DFT results

At the HSE06 level, hafnium-site silicon neighboring oxygen-site carbon ($\mathrm{Si_{Hf}}$–$\mathrm{C_{O}}$) in HZO [Pc, No. 7] (ordered alloy, lowest-energy configuration for each charge state) (remark: the supercell may bias an open shell's anisotropy; a charge isn't stable at this strain; not checked against measurements) shows a hydrostatic strain-induced shift in formation energy for charge state q = +1 at ΔV/V = -1.5%, with E$_{F}$ at the valence band maximum of 78 meV, a ΔE$_{form}$ (-2% biaxial strain, (001) plane, q = +1, E$_{F}$ at VBM) of -21 meV and a ΔE$_{form}$ (+2% biaxial strain, (001) plane, q = +1, E$_{F}$ at VBM) of -83 meV. At the HSE06 + transition-state theory with a kT/h prefactor level, the •Si≡N3 defect near the interface of Si$_{3}$N$_{4}$ on polar-face GaN (5.1 Å into the amorphous Si3N4 from interface 2, the N face, (000-1), of GaN against Si3N4, total charge 0, reaction: Si• + NH3 → Si-NH2 + H) (remark: one path at one site in one model; the bonds that change differ from those named; the released atom ends up bonded, not free; a carrier stays in the bands, so the reacting atoms have another charge; not checked against measurements) shows a lg(k$_{f}$/s⁻¹), ZPE-corrected, at 125 °C of 5.2, a lg(k$_{f}$/s⁻¹), ZPE-corrected, at 400 °C of 8.6, a zero-point-corrected log10 of the reverse reaction rate in s⁻¹ at 125 °C of 5.3 and a zero-point-corrected log10 of the reverse reaction rate in s⁻¹ at 400 °C of 8.6. According to ωB97X-D3(BJ), the transition state of the gas-phase abstraction Rh(cod)Cp + H → Rh(cyclo[CH2CH2CHCHCH2CHCHCH])Cp + H2 (doublet path; cod: 1,5-cyclooctadiene) has an interatomic distance R(C-H) of the cleaving bond of 1.28 Å, a Mayer bond order of the breaking C–H bond of 0.56, a d(H–H) of the forming bond of 1.02 Å and a Mayer BO (H-H, forming) of 0.41. At the r²SCAN level, Y$_{3}$Pd$_{4}$ [R$\bar{3}$, No. 148] (structure optimized with r2SCAN) shows a v$_{F}$ (Fermi-surface average) of 4.48 ×10⁵ m/s. According to r2SCAN with HSE06 band edges, an interstitial magnesium atom ($\mathrm{Mg_{i}}$) in hafnium oxide [Pca2$_{1}$, No. 29] (each chemical potential set to the energy per atom of the pure element) (remark: a lower state may be missing; not checked against measurements) has a formation energy (E$_{F}$ = E$_{g}$/2) of 1.05 eV and a defect charge state q (E$_{F}$ at midgap) of 2 e. At the rev-vdW-DF2 level, an antiparallel HfS$_{2}$/GaS heterobilayer with AbbA BaC stacking (HfS$_{2}$ on top) (registry given bottom first, anions in caps, strained to a shared lattice constant a) (remark: not checked against measurements) shows a computed bandgap energy of 1.0 eV. At the PBEsol level, the band of the wag of SiH2 bonded to C and Ge (mixed with the rock of CH3 bonded to Si; one mode per cell) at the reacting site after the step SiH3CH3(g) → SiH2CH3* + H* (at neighbouring atoms of two dimers in one row (bare Si and bare Ge)) on silicon (001) (clean, 2x1 reconstruction) (slab model with a cell area of 2.4 nm²) (remark: not checked against measurements; the product may have lower forms) shows an infrared band strength per cell for out-of-plane polarisation of 8.2 km/mol. According to HSE06 ΔSCF on r2SCAN+rVV10 geometries, a surface Ti atom (bonded to F and 5 O; 1.8 Å below the surface's top heavy atom; one of 6 alike) of fluorinated rutile TiO2(110), with 5.2 terminal F and 5.2 bridging F per nm² (remark: its lab check passed, but had no case like this; one of several forms of this termination; the surface is metastable, as it has a lower form; its calibration, in a metal, may not carry over; less sure for a transition metal in a compound) has a binding energy E$_{b}$ of the titanium 2p3/2 level with respect to the vacuum level on a scale anchored to one measured peak of 465.82 eV. According to r²SCAN, silicon-site phosphorus ($\mathrm{P_{Si}}$) in sinoite (disilicon dinitride oxide) (charge +1, atom: N with 1 P at 1.64 Å and 2 Si at 1.77 to 1.78 Å, 1.6 Å from the defect) has a ground-state Bader charge of N of -2.23 e and a shift in the QTAIM atomic charge of N from its value in the defect-free crystal of 0.08 e. At the scalar-relativistic r2SCAN level, a two-atom system of uncharged Cu and Hg in free space (ΔE = E$_{pair}$ − ΣE_atom, lowest electronic state identified) (remark: not checked against measurements) shows a pair interaction energy at an interatomic distance of 0.8 Å of 481.5 eV, a pair interaction energy at an interatomic distance of 0.9 Å of 295.7 eV, a pair interaction energy at an interatomic distance of 1 Å of 186.5 eV, a pair interaction energy at an interatomic distance of 1.1 Å of 119.3 eV, a pair interaction energy at an interatomic distance of 1.2 Å of 76.62 eV and a pair interaction energy at an interatomic distance of 1.3 Å of 49.01 eV. According to rev-vdW-DF2, ring fragment cyclo[CH$_{2}$CH$_{2}$CH$_{2}$CH$_{2}$CH] adsorbed on the Al-terminated Al$_{3}$Ti(110) facet (remark: this method missed its lab check) has a formation energy relative to CH$_{4}$(g) and H$_{2}$(g) of 3.76 eV. According to DD-PBE0 on HSE06 geometries, a missing silicon atom neighboring carbon-site nitrogen ($\mathrm{V_{Si}}$–$\mathrm{N_{C}}$) in β-silicon carbide (3C polytype, charge 0, spin 3/2, about C3v symmetry, nucleus: N with 3 Si at 1.78 Å, part of the defect, 3.45 Å from the atom with the most spin) (remark: a state with opposed spins is lower; not HSE06's ground state) has an a$_{iso}$(¹⁴N) of 3.31 MHz, an axial part b of the ¹⁴N hyperfine interaction (A∥ = a$_{iso}$ + 2b) of 1.06 MHz, an e²Qq/h (¹⁴N) of -2.16 MHz and a local spin population from Voronoi analysis of 0.065 electrons.